We ran r²SCAN on CaPd3Tl2 (space group P6mm) and found that its unscreened plasma frequency ω_p from the r²SCAN functional is 5.05 eV, its ρ(300 K) for 8 nm × 8 nm wire from r2SCAN is 11.2 μΩ-cm, its electrical resistivity due to phonon scattering at 77 K, calculated with Ziman's formula and the r2SCAN functional is 1.90 μΩ-cm, its temperature coefficient of the phonon-limited resistivity at 300 K in r2SCAN is 0.34 % per K, its r2SCAN Drude scattering time τ at 300 K is 21.5 fs and its ρ_max/ρ_min over crystal directions is 6.61. We ran r²SCAN+rVV10 on RaCd2As2 (space group P-3m1) and found that its average volume per atom is 28.3 Å^3/atom. We ran GGA-PBEsol on LaY (space group P63/mmc) and found that its ρ(300 K) for 8 nm × 8 nm wire is 84.0 μΩ-cm. When SrTa2V2O11 (space group Cm) is calculated with r²SCAN, at 0 K, by one route, the spontaneous electric polarisation (P_s) is 5.4 μC/cm2. We ran r²SCAN+rVV10 on hafnium disulfide (space group Fd-3m) and found that its heat of formation is -1.80 eV atom⁻¹. When SrZrN2 (space group R-3m) is calculated with r²SCAN, the ε_inf is 9.07, the minimum optical vibrational frequency is 83 cm^-1, the highest optical phonon frequency for q → 0 including the nonanalytic term is 598 cm^-1, the maximum refractive index n over all polarization directions is 3.08 and the largest principal Born effective charge of Zr is 6.51 e. We ran r²SCAN on Li2RhGe (space group F-43m) and found that its maximum zone-center phonon frequency without the nonanalytic correction is 442 cm^-1, its minimum optical vibrational frequency is 178 cm^-1 and its root mean square phonon frequency ω_rms is 293 cm^-1. We ran r²SCAN on beta-thorium disilicide and found that its Allen-Dynes logarithmic average frequency ω_ln calculated with the r2SCAN functional is 20.0 meV, its clean-limit London penetration depth (r2SCAN) is 43 nm, its r2SCAN superconducting coherence length in the clean limit is 1414 nm and its r2SCAN-calculated λ × mean-squared phonon energy is 360 meV². We ran r²SCAN with independent particles and HSE06's gap on NaBa2Mg2Sb2As (space group P6_3/mmc) (gap: HSE06, wavelength: 589, thickness: 50) and found that its difference in optical absorption threshold between polarizations is 0.03 eV, its absorption coefficient at 589 nm is 12.10 per μm, its photovoltaic efficiency limit for an absorber thickness of 50 nm is 12.6 % and its IPA optical dielectric constant is 8.56. When CaZnSi (space group P63/mmc) is calculated with r²SCAN+rVV10, the maximum plasma frequency over all directions is 1.68 eV and the ħω_p,max − ħω_p,min is 0.42 eV. When TaHS2 (space group P6_3/mmc) (temperature: 300, bands: hse06, carriers: holes, doping: 19) is calculated with strained cells' levels (r²SCAN, without spin-orbit coupling), the valence-band deformation potential is 1.3 eV. We ran GGA-PBEsol on Y2CuO2 (space group I4/mmm) (wavelength: 555, thickness: 200) and found that its polarization contrast in reflectance at 555 nm is 3 points.